DFT results

## TiSi$_2$ (Strukturbericht C54), (131) twin boundary, Mn on Si site, Si-site substitution at a distance of 1.4 Å from the boundary plane, 0.73 nm² per solute atom, lattice parameters ordered a < b < c
r²SCAN results
remark: not checked against measurements
energy change on moving the solute from a substitutional site in bulk TiSi$_2$ to the segregation site: -0.51 eV

## C54 TiSi$_2$(001)/wurtzite AlN(000$\bar{1}$) (N-terminated) coincidence interface with Si at a substitutional Ti site, antisite coverage of one per 0.79 nm², surface unit cells matched 4:9, relative rotation 0.1°, 2.5% and 1.9% strain on AlN, a < b < c setting
r²SCAN results
remark: not checked against measurements; an idealized interface, with no sites tried inside the AlN
minimum segregation energy over all sites, relative to a substitutional site in bulk TiSi$_2$ (negative if bound): -2.97 eV

## Sb_Si at the coincidence-site interface between C54 TiSi$_2$(001) and bilayer graphene, solute coverage 1 atom/0.59 nm², coincidence of 1:4 surface cells, twist angle 0.1°, in-plane strain in graphene of -2.8% and -3.4%, axes ordered a < b < c
r2SCAN+rVV10 results
remark: not checked against measurements; an idealized interface, with no sites tried inside the graphene
minimum segregation energy over all sites, relative to a substitutional site in bulk TiSi$_2$ (negative if bound): -1.44 eV

## Co substituting for Ti at the coincidence interface of C54 TiSi2(001) with Ti-terminated TiN(111), interfacial area of 1.38 nm² per solute, 7:19 surface-cell matching, rotated 4.2°, strains of -3.1% and -3.6% applied to TiN, a the shortest and c the longest lattice axis
RPBE results
remark: not checked against measurements; an idealized interface, with no sites tried inside the TiN; the host has moments that may be an artifact; the interface was relaxed in a higher electronic state
minimum segregation energy over all sites, relative to a substitutional site in bulk TiSi$_2$ (negative if bound): -1.61 eV

## atom of tantalum in place of titanium at the coherent boundary between the (001) face of C54 TiSi$_2$ and the O-terminated (0001) face of α-quartz SiO$_2$, substituting on the most open Ti site, one solute atom per 0.59 nm², matched at 1:1 surface cells, rotated by 0.1°, SiO2 strained by -2.9% and -3.4%, with a the shortest axis and c the longest
r²SCAN results
remark: not checked against measurements; an idealized interface, with no sites tried inside the SiO2
energy change on moving the solute from a substitutional site in bulk TiSi$_2$ to the segregation site: 0.48 eV